r2SCAN meta-GGA gives Co3 Fe5 [P4/mmm] an intraband plasma frequency of 6.57 eV, an rms band velocity at the Fermi level of 7.57 ×10⁵ m/s, a product of resistivity and mean free path of 10.5 ×10⁻¹⁶ Ω m², a lowest free-carrier plasma energy of 6.55 eV, a ħω_p (max) of 6.58 eV and a ρ × λ (best axis) of 9.88 ×10⁻¹⁶ Ω m². r2SCAN meta-GGA gives Co1 P1 Ti2 [P2_1/m] an intraband plasma frequency of 3.35 eV, an rms band velocity at the Fermi level of 2.92 ×10⁵ m/s, a product of resistivity and mean free path of 13.5 ×10⁻¹⁶ Ω m², a lowest free-carrier plasma energy of 2.68 eV, a ħω_p (max) of 3.76 eV and a ρ × λ (best axis) of 10.5 ×10⁻¹⁶ Ω m². r2SCAN meta-GGA gives Cu3Ni3Te8 [R-3m] an intraband plasma frequency of 3.64 eV, an rms band velocity at the Fermi level of 4.30 ×10⁵ m/s, a product of resistivity and mean free path of 17.7 ×10⁻¹⁶ Ω m², a lowest free-carrier plasma energy of 3.53 eV, a ħω_p (max) of 3.70 eV and a ρ × λ (best axis) of 17.3 ×10⁻¹⁶ Ω m². r2SCAN meta-GGA gives Zr6GaSn [Pm-3] an intraband plasma frequency of 3.60 eV, an rms band velocity at the Fermi level of 3.55 ×10⁵ m/s, a product of resistivity and mean free path of 14.1 ×10⁻¹⁶ Ω m² and a degree of spin polarization of the current of 24 %. r2SCAN meta-GGA gives As1 Mg1 O6 Pt1 [P-31c] an intraband plasma frequency of 1.38 eV, an rms band velocity at the Fermi level of 1.45 ×10⁵ m/s, a product of resistivity and mean free path of 40.0 ×10⁻¹⁶ Ω m², a lowest free-carrier plasma energy of 1.20 eV, a ħω_p (max) of 1.69 eV and a ρ × λ (best axis) of 27.5 ×10⁻¹⁶ Ω m². r2SCAN+rVV10 predicts that Bi1 Ga1 Sn1 Sr2 [Pmmn] has an intraband plasma frequency of 1.61 eV, an rms band velocity at the Fermi level of 4.08 ×10⁵ m/s, a product of resistivity and mean free path of 83.2 ×10⁻¹⁶ Ω m², a lowest free-carrier plasma energy of 0.82 eV, a ħω_p (max) of 2.12 eV and a ρ × λ (best axis) of 52.8 ×10⁻¹⁶ Ω m². r2SCAN+rVV10 gives Br5 Cs3 I2 Tl2 [I4/mmm] an intraband plasma frequency of 2.04 eV, an rms band velocity at the Fermi level of 5.48 ×10⁵ m/s, a product of resistivity and mean free path of 68.4 ×10⁻¹⁶ Ω m², a lowest free-carrier plasma energy of 0.07 eV, a ħω_p (max) of 2.50 eV and a ρ × λ (best axis) of 45.6 ×10⁻¹⁶ Ω m². r2SCAN meta-GGA gives Ga1 La3 Ni1 [C2/m] an intraband plasma frequency of 2.16 eV, an rms band velocity at the Fermi level of 2.21 ×10⁵ m/s, a product of resistivity and mean free path of 25.7 ×10⁻¹⁶ Ω m², a lowest free-carrier plasma energy of 1.97 eV, a ħω_p (max) of 2.38 eV and a ρ × λ (best axis) of 23.3 ×10⁻¹⁶ Ω m². r2SCAN meta-GGA gives Ti2VAl [P4/mmm] an intraband plasma frequency of 2.75 eV, an rms band velocity at the Fermi level of 2.15 ×10⁵ m/s, a product of resistivity and mean free path of 15.9 ×10⁻¹⁶ Ω m², a lowest free-carrier plasma energy of 2.28 eV, a ħω_p (max) of 2.96 eV and a ρ × λ (best axis) of 14.3 ×10⁻¹⁶ Ω m². r2SCAN meta-GGA predicts that C3 Ga2 N3 Ti8 [P-3m1] has an intraband plasma frequency of 2.31 eV, an rms band velocity at the Fermi level of 2.68 ×10⁵ m/s, a product of resistivity and mean free path of 26.4 ×10⁻¹⁶ Ω m², a lowest free-carrier plasma energy of 1.62 eV, a ħω_p (max) of 2.58 eV and a ρ × λ (best axis) of 21.2 ×10⁻¹⁶ Ω m². r2SCAN meta-GGA gives Au5 Mn1 Zn6 [Immm] an intraband plasma frequency of 6.49 eV, an rms band velocity at the Fermi level of 9.56 ×10⁵ m/s, a product of resistivity and mean free path of 12.4 ×10⁻¹⁶ Ω m², a lowest free-carrier plasma energy of 6.28 eV, a ħω_p (max) of 6.62 eV and a ρ × λ (best axis) of 12.1 ×10⁻¹⁶ Ω m². r2SCAN meta-GGA predicts that Pt1 Rh1 W2 [Pmm2] has an intraband plasma frequency of 5.70 eV, an rms band velocity at the Fermi level of 6.34 ×10⁵ m/s, a product of resistivity and mean free path of 9.77 ×10⁻¹⁶ Ω m², a lowest free-carrier plasma energy of 4.34 eV, a ħω_p (max) of 6.86 eV and a ρ × λ (best axis) of 7.24 ×10⁻¹⁶ Ω m². r2SCAN+rVV10 gives La6IrSb2 [P-62m] an intraband plasma frequency of 1.76 eV, an rms band velocity at the Fermi level of 2.10 ×10⁵ m/s, a product of resistivity and mean free path of 36.7 ×10⁻¹⁶ Ω m², a lowest free-carrier plasma energy of 1.58 eV, a ħω_p (max) of 2.07 eV and a ρ × λ (best axis) of 26.3 ×10⁻¹⁶ Ω m². r2SCAN meta-GGA predicts that Pd9 Sc1 Y2 [P4/mmm] has an intraband plasma frequency of 4.33 eV, an rms band velocity at the Fermi level of 5.31 ×10⁵ m/s, a product of resistivity and mean free path of 16.2 ×10⁻¹⁶ Ω m², a lowest free-carrier plasma energy of 4.04 eV, a ħω_p (max) of 4.47 eV and a ρ × λ (best axis) of 15.5 ×10⁻¹⁶ Ω m². r2SCAN meta-GGA gives Ca3 Ge1 Pt8 [R3m] an intraband plasma frequency of 3.63 eV, an rms band velocity at the Fermi level of 4.01 ×10⁵ m/s, a product of resistivity and mean free path of 16.0 ×10⁻¹⁶ Ω m², a lowest free-carrier plasma energy of 3.53 eV, a ħω_p (max) of 3.68 eV and a ρ × λ (best axis) of 15.7 ×10⁻¹⁶ Ω m². r2SCAN meta-GGA gives Y7Rh3 [P63mc] an intraband plasma frequency of 1.15 eV, an rms band velocity at the Fermi level of 1.58 ×10⁵ m/s, a product of resistivity and mean free path of 63.1 ×10⁻¹⁶ Ω m², a lowest free-carrier plasma energy of 1.08 eV, a ħω_p (max) of 1.27 eV and a ρ × λ (best axis) of 51.3 ×10⁻¹⁶ Ω m². r2SCAN meta-GGA gives Bi4 Mg4 Pd5 [R3m] an intraband plasma frequency of 4.50 eV, an rms band velocity at the Fermi level of 6.99 ×10⁵ m/s, a product of resistivity and mean free path of 17.6 ×10⁻¹⁶ Ω m², a lowest free-carrier plasma energy of 3.49 eV, a ħω_p (max) of 4.93 eV and a ρ × λ (best axis) of 14.8 ×10⁻¹⁶ Ω m². r2SCAN meta-GGA gives Nb2 Ta3 V1 [C2/m] an intraband plasma frequency of 4.35 eV, an rms band velocity at the Fermi level of 3.37 ×10⁵ m/s, a product of resistivity and mean free path of 9.58 ×10⁻¹⁶ Ω m², a lowest free-carrier plasma energy of 3.30 eV, a ħω_p (max) of 5.80 eV and a ρ × λ (best axis) of 5.40 ×10⁻¹⁶ Ω m². r2SCAN meta-GGA gives Cu2 Si4 Zr3 [C2/m] an intraband plasma frequency of 2.67 eV, an rms band velocity at the Fermi level of 4.53 ×10⁵ m/s, a product of resistivity and mean free path of 33.4 ×10⁻¹⁶ Ω m², a lowest free-carrier plasma energy of 2.46 eV, a ħω_p (max) of 2.91 eV and a ρ × λ (best axis) of 27.7 ×10⁻¹⁶ Ω m². r2SCAN meta-GGA predicts that Mn1 Ru2 Zr3 [P4/mmm] has an intraband plasma frequency of 3.17 eV, an rms band velocity at the Fermi level of 3.66 ×10⁵ m/s, a product of resistivity and mean free path of 19.6 ×10⁻¹⁶ Ω m², a lowest free-carrier plasma energy of 1.84 eV, a ħω_p (max) of 3.66 eV and a ρ × λ (best axis) of 14.5 ×10⁻¹⁶ Ω m². r2SCAN meta-GGA gives Fe2 P1 Pd1 [Cmcm] an intraband plasma frequency of 1.88 eV, an rms band velocity at the Fermi level of 2.43 ×10⁵ m/s, a product of resistivity and mean free path of 37.1 ×10⁻¹⁶ Ω m², a lowest free-carrier plasma energy of 1.73 eV, a ħω_p (max) of 1.99 eV and a ρ × λ (best axis) of 32.9 ×10⁻¹⁶ Ω m². r2SCAN+rVV10 gives GdRhI [P-3m1] an intraband plasma frequency of 0.71 eV, an rms band velocity at the Fermi level of 2.12 ×10⁵ m/s, a product of resistivity and mean free path of 288 ×10⁻¹⁶ Ω m², a lowest free-carrier plasma energy of 0.69 eV, a ħω_p (max) of 0.73 eV and a ρ × λ (best axis) of 246 ×10⁻¹⁶ Ω m². r2SCAN meta-GGA predicts that Ca2 Ge3 Ni1 [Fmmm] has an intraband plasma frequency of 3.38 eV, an rms band velocity at the Fermi level of 4.92 ×10⁵ m/s, a product of resistivity and mean free path of 22.2 ×10⁻¹⁶ Ω m², a lowest free-carrier plasma energy of 2.36 eV, a ħω_p (max) of 3.97 eV and a ρ × λ (best axis) of 16.8 ×10⁻¹⁶ Ω m². r2SCAN meta-GGA gives Al1 Ge1 V1 [P4/nmm] an intraband plasma frequency of 2.77 eV, an rms band velocity at the Fermi level of 2.88 ×10⁵ m/s, a product of resistivity and mean free path of 19.7 ×10⁻¹⁶ Ω m², a lowest free-carrier plasma energy of 1.80 eV, a ħω_p (max) of 3.15 eV and a ρ × λ (best axis) of 15.5 ×10⁻¹⁶ Ω m².